Calculated properties

Formula & Case & Theory & Slab valence band maximum (VBM) including surface states, relative to vacuum, before reaction [eV] & Lowest unoccupied orbital energy of the initial slab on the absolute vacuum scale [eV] & Highest occupied eigenvalue of the reacted slab, referenced to the vacuum level, with no gas-phase products present [eV] & Lowest unoccupied eigenvalue of the reacted slab, referenced to the vacuum level, with no gas-phase products present [eV] \\
\hline
α-cristobalite SiO2(101) slab terminated by 4.9 single Si–OH groups per nm² of surface & etch step (*O)SiF(CH3)2 + HF(g) + H2O(g) → *OH + H2O(g) + SiF2(CH3)2(g) (HF breaking the last Si-O back bond, with H2O as the proton's relay), 1.63 nm² cell & r2SCAN+rVV10 & -7.69 & -1.24 & -8.32 & -1.60 \\